First-principles data

Calculations on lithium borohydride (space group R3) with a learned potential, harmonic, on a structure that the potential relaxed and DFT didn't yield a MLIP-predicted lowest ω_opt(Γ) (< 0 if imaginary) of -57 cm^-1, a ML-potential frequency of the top Gamma-point phonon excluding the LO shift of 2521 cm^-1, a lowest phonon frequency at cell-doubling wavevectors from a machine-learning potential (negative if imaginary) of -175 cm^-1, a largest imaginary phonon frequency from a machine-learning potential (given as negative, 0 if none) of -175 cm^-1 and a phonon ω_max (MLIP) of 2544 cm^-1.
Calculations on ReLiN2 (space group R3m) (temperature: 300) with r2SCAN yield a four-phonon contribution to the total scattering rate of heat-carrying phonons at 300 K (BTE, r2SCAN) of 8 % and a phonon mean free path at which the normalized cumulative κL reaches 0.5 (BTE with r2SCAN, T = 300 K) of 100.2 nm.
With PBEsol, from the optical spectrum, we obtain for Li4Zn5Si3 (space group P-6m2) (wavelength: 633, thickness: 10) an intraband plasma energy ħω_p of 5.50 eV.
Calculations on ThSe3 (space group P21/m) with rev-vdW-DF2 yield a ΔEf of -1.36 eV atom⁻¹.
Calculations on InRbSiO4 (space group Pna2_1) (gap: G0W0) with the Bethe-Salpeter equation (on r²SCAN's bands) yield a Bethe-Salpeter binding energy Eb of the first singlet exciton of 0.883 eV, an energy separation from S1 to the first bright excitonic state of 545 meV, an energy spacing from the lowest singlet exciton (S1) to the first nondark one of 24 meV, a first bright exciton's total oscillator strength of 0.26 per nm³, an oscillator strength of the first bright exciton along its strongest polarization direction of 0.8 per nm³ and an exciton singlet–triplet splitting of 191.5 meV.
Calculations on Bi2Pb2Ba (space group R-3m) with r²SCAN+rVV10 yield a volume of 37.9 Å³/atom.
Calculations on Sn2LaLi (space group P2_1/m) with r2SCAN yield a total magnetic moment per atom of 0.00 μ_B/atom.
With r2SCAN, we obtain for WNa2S4 (space group I-42m) a volume of 27.0 Å³/atom.
With AMSET (r²SCAN's bands fitted to HSE06's, with spin-orbit coupling), we obtain for ordered Mg0.5Zn0.5O (space group Pmc2_1) (temperature: 300, bands: hse06, carriers: holes, doping: 19) an AMSET thermopower at 300 K for 10¹⁹ cm⁻³ hole doping of 498 μV K⁻¹, a peak thermoelectric power factor (PF) for holes calculated with AMSET at 300 K of 22.7 μW/(cm K²) and a maximum p-type thermoelectric figure of merit at 300 K (assumed κL) of 0.45.
With r2SCAN, we obtain for CdCuAcSe3 (space group Cmcm) a ΔEf of -1.23 eV atom⁻¹.
With r²SCAN+rVV10, we obtain for barium selenite (space group P2_1/m) a volume of 17.1 Å³/atom.
Calculations on Mn3SeS2 (space group Imm2) with HSE06+D3 yield a volume of 22.2 Å³/atom.
With r2SCAN, we obtain for Cu2Si3P5 (space group C2) a total magnetic moment per atom of 0.00 μ_B/atom.
Calculations on Sn3In5 (space group Cmcm) with r2SCAN yield a volume of 32.0 Å³/atom.
With r2SCAN, we obtain for RuCaB4 (space group Cmmm) a ΔEf of -0.44 eV atom⁻¹.
With linear response in r²SCAN, we obtain for TiSiS (space group P4/nmm) an e-ph coupling parameter λ from the r²SCAN meta-GGA of 0.13.